Computed values

Bi4Se5S (Pm); LDA (remark: doubtful: it includes the strain energy of another functional's geometry); energy of mixing from Bi2S3 and Bi2Se3 in the R-3m structure 6.657 meV/atom